Within PBEsol on HSE06 geometries, Li<sub>Al</sub> in alpha-aluminum(III) oxide (charge -1, spin 1/2, about C1 symmetry, nucleus: O with 4 Al at 1.87 to 2.01 Å, 2.49 Å from the atom with the most spin) is found to have a ¹⁷O A<sub>iso</sub> of -10.9 MHz, an anisotropic part b of the ¹⁷O hyperfine interaction (A∥ = a<sub>iso</sub> + 2b) of -22.5 MHz, a ¹⁷O nuclear quadrupole coupling e²Qq/h of -0.99 MHz and a spin-up minus spin-down electron count in the atom's Voronoi cell of 0.137 electrons.
F occupying the oxygen site in a-InGaZnO<sub>4</sub> cooled from the melt at 270 K/ps (Fermi level at E<sub>c</sub>, μ referenced to ½E[F<sub>2</sub>] and ½E[O<sub>2</sub>]) was studied in DFT-HSE06 (remark: a learned potential made the glass; not checked against measurements; some of its traps are shallow in r2SCAN, and may ionise in a larger cell), where its standard deviation of the formation energy over sites, charge state -1 equals 0.49 eV.
A C atom (in C11H10Co2O5; bonded to O and Co, and to Hf of the surface) of the adsorbed product of the step CCTBA → CO* + C11H10Co2O5* (CCTBA dissociates at its Co-C bond) on clean monoclinic HfO<sub>2</sub>(-111) surface (surface concentration Γ = 0.76 nm⁻²) was studied in r2SCAN ΔSCF on r2SCAN+rVV10 geometries (remark: its lab check passed, but had no case like this; the product may have lower forms; less sure, as electrons probably drifted into a level that the hole pulls down), where its C 1s BE (vs. E<sub>vac</sub> of the adsorbate-free surface, one-point calibration to experiment) equals 292.32 eV.
The reaction N-H* + Al(OiPr)3 → N-Al(OiPr)2* + iPrOH (first ligand exchange) on β-Si<sub>3</sub>N<sub>4</sub>(0001) slab with 6.0 NH<sub>2</sub> and 6.0 NH surface sites per nm² (lateral cell size 1.50 nm²) was studied in r2SCAN+rVV10 (remark: charges from the smooth valence density), where its atoms-in-molecules (Bader) charge on the reacting nitrogen in the activated complex equals -1.90 e, its atoms-in-molecules (Bader) charge on the reacting hydrogen in the activated complex equals 0.57 e, its atoms-in-molecules (Bader) charge on the reacting aluminum in the activated complex equals 2.46 e and its atoms-in-molecules (Bader) charge on the reacting oxygen in the activated complex equals -1.31 e.
gaseous Ge(allyl)2 (name: bis(allyl)germanium) was studied in binary-encounter-Bethe (BEB) theory on G0W0 levels//ωB97X-D3(BJ) (remark: not checked against measurements), where its electron-impact total ionization cross section (TICS) at 10 eV equals 0.742 Å², its electron-impact total ionization cross section (TICS) at 12 eV equals 2.04 Å², its electron-impact total ionization cross section (TICS) at 15 eV equals 4.45 Å², its electron-impact total ionization cross section (TICS) at 20 eV equals 9.07 Å², its electron-impact total ionization cross section (TICS) at 30 eV equals 15.4 Å² and its electron-impact total ionization cross section (TICS) at 50 eV equals 20.0 Å².
interstitially incorporated La in amorphous Mo<sub>2</sub>C (relaxed from the largest voids, site-averaged) was studied in DFT-r2SCAN (remark: not checked against measurements; a learned potential made the glass), where its incorporation energy with respect to bulk La equals 1.76 eV.
The reaction O-InMe(dmp)* + H2O → O-In(OH)(dmp)* + CH4 (co-reactant's ligand exchange; following O-H* + InMe2(dmp) → O-InMe(dmp)* + CH4; the grafted In is bonded to one O of the surface; dmp = 3-dimethylaminopropyl) on SiO<sub>2</sub>(101) (α-cristobalite, 4.9 single silanols/nm²) (lateral cell size 1.63 nm²) was studied in r2SCAN+rVV10, where its lower limit of the transition-state imaginary vibrational frequency equals 1151 cm^-1.
Within optB88-vdW//rev-vdW-DF2, the reaction Al(iPr-amd)(C2H5)* → Al(C2H5)* + iPr-amd* on Al/Cu-terminated η2-CuAl(001) (axes b < c < a) (iPr-amd: N,N'-diisopropylacetamidinate) (remark: this method puts whole depositions too far uphill) is found to have a ΔE<sub>rxn</sub> (species adsorbed separately) of 0.41 eV.
Ir on In's site in bixbyite In2O3 (Ia-3) (charge +3, spin 3/2, on the In site with 6 O at a mean 2.18 Å, about S6 symmetry, nucleus: In with 6 O at 2.16 to 2.24 Å, 5.08 Å from the atom with the most spin, mean of 6 alike) was studied in r2SCAN on HSE06 geometries (remark: the isotropic part lacks core polarization), where its isotropic hyperfine coupling constant a<sub>iso</sub> for ¹¹⁵In equals -4.75 MHz and its b(¹¹⁵In) (A∥ = a + 2b) equals 0.10 MHz.
the reaction N2H4* → 2 NH2* on Ru(0001) precovered with 1.9 (MeCp) per nm² (1.59 nm² cell) was studied in harmonic transition-state theory on r2SCAN+rVV10//rev-vdW-DF2 (remark: the same calculation in rev-vdW-DF2 missed its lab check on clean surfaces' barriers; any barrier to entering the layer is left out), where its base-10 logarithm of the reaction probability per incident gas molecule at 300 °C, if not blocked by the layer equals 0.0.
Within r2SCAN on r2SCAN+rVV10 geometries, a Si atom (bonded to 3 H and Cl, and to Ti of the surface) of intact adsorbed SiH3Cl on bare C54-TiSi2(001) (coverage 0.64 per nm²) (remark: the thin slab distorts; the surface is metastable, as it has a lower form; at best metastable, as a reacted form is lower) is found to have a ground-state QTAIM charge of Si of 1.88 e, a Bader charge of Si with the core hole (hole charge included) of 0.92 e and a screening electrons gained by the adsorbate with the core hole (Bader count, which overstates charge transfer) of 1.00.
aqueous F⁻ attack on cluster-modeled low-k organosilicate (Si(CH<sub>3</sub>)(OH)<sub>2</sub>-OSiH<sub>3</sub>) with Si-O bond rupture (2 additional explicit water molecules, 1 M etchant, associative mechanism) was studied in ωB97M-V/SMD//B3LYP-D4 (remark: this method missed its lab check), where its ΔG(separated reactants → reactant complex) at 25 °C equals 4.5 kJ mol⁻¹, its ΔG<sub>TS1</sub> relative to the sum of the isolated reactants (Si–F bond making, T = 25 °C) equals 39.5 kJ mol⁻¹, its Gibbs free energy change for forming the intermediate adduct from the separated reactants at 25 °C equals 25.1 kJ mol⁻¹, its free energy of the second transition state (Si–O bond breaking) relative to the isolated reactants at 25 °C equals 47.7 kJ mol⁻¹ and its Gibbs free energy of the product complex relative to the separated reactants at 25 °C equals 18.1 kJ mol⁻¹.
Within harmonic transition-state theory on rev-vdW-DF2, the elementary step Rh(CO)<sub>2</sub>* → Rh(CO)* + CO* on RhAl(110) (Al/Rh termination) precovered with 5.9 Al(CH<sub>3</sub>) per nm² (lateral cell area: 1.01 nm²) (remark: this method missed its lab check on clean surfaces' barriers; the saddle has no imaginary mode on a rigid slab) is found to have a base-10 logarithm of the forward reaction rate constant in s⁻¹ at 200 °C of 7.8, a base-10 logarithm of the forward reaction rate constant in s⁻¹ at 300 °C of 8.7 and a base-10 logarithm of the forward reaction rate constant in s⁻¹ at 400 °C of 9.3.
Within PBEsol ΔSCF on HSE06 geometries, an O atom (bonded to 2 Si at 1.64 to 1.66 Å with an angle of 161°; 2.6 Å from the defect's centre; 2.9 Å into the amorphous SiO2 from the interface) at an O vacancy (charge 0; 2.2 Å into the amorphous SiO2 from the interface) in a stack of SiO2 on Si0.75Ge0.25(001) strained to Si (remark: atoms' shifts narrowly missed their lab check; one small model of the interface; the alloy is an ordered stand-in) is found to have an E<sub>B</sub>(O 1s, with defect) − E<sub>B</sub>(O 1s, same atom without defect) of -0.32 eV, an initial-state term of ΔE<sub>B</sub>(O 1s) relative to the same atom in the defect-free model of -0.02 eV and a contribution of final-state screening to the oxygen 1s XPS shift compared with the same atom without the defect of -0.30 eV.
Within optB88-vdW//rev-vdW-DF2, AlH<sub>2</sub>I* → AlHI* + H* on the Al-terminated Ni<sub>2</sub>Al<sub>3</sub>(10-11) surface (remark: the same calculation in rev-vdW-DF2 missed its lab check) is found to have a forward barrier E<sub>a</sub>,fwd, referenced to the adsorbed reactant of 0.56 eV and a transition-state level on the energy profile, with the gas-phase reactant as zero of -1.99 eV.
Within harmonic transition-state theory on r2SCAN+rVV10//rev-vdW-DF2, the surface reaction BHOC(CH<sub>3</sub>)(CHC(CH<sub>3</sub>)(O))_ads → acac_ads + BH_ads on Pt(111) (acac: acetylacetonate) (remark: the same calculation in rev-vdW-DF2 missed its lab check on barriers) is found to have a base-10 logarithm of the forward reaction rate constant in s⁻¹ at 200 °C of 2.1, a base-10 logarithm of the forward reaction rate constant in s⁻¹ at 300 °C of 4.0, a base-10 logarithm of the forward reaction rate constant in s⁻¹ at 400 °C of 5.3 and a log10 of the reverse rate constant in s⁻¹ at 300 °C, per site at unit coverages of 7.4.